Simulation summary

Task: estimate the r2SCAN on r2SCAN+rVV10 geometries result for a surface Rh atom (bonded to 9 Rh, and to 2 C of the adsorbate; 0.2 Å above the adsorbate-free surface's top heavy atom) beside reacted thiophene (rearranged) on bare Rh(111) (coverage 1.01 per nm²) (remark: other products may be lower).
Answer: ground-state partial charge on Rh from Bader analysis 0.07 e and Bader charge of Rh with the core hole (hole charge included) -0.05 e